Computed values

RPBE on rescaled r2SCAN geometries predicts that the F-P complex formed by replacing two Cu atoms with one F and one P in cubic Cu (Fm-3m, no. 225) (108-site supercell) (remark: not checked against measurements; the two sharing one site, which wasn't tried, may be lower; only an order of magnitude, with no vibrational entropy) has a common logarithm of the equilibrium pair formation constant at 100 °C (pairs over the product of unbound solutes, each normalised per host atom, at infinite dilution) of 3.1 and a common logarithm of the equilibrium pair formation constant at 400 °C (pairs over the product of unbound solutes, each normalised per host atom, at infinite dilution) of 1.7.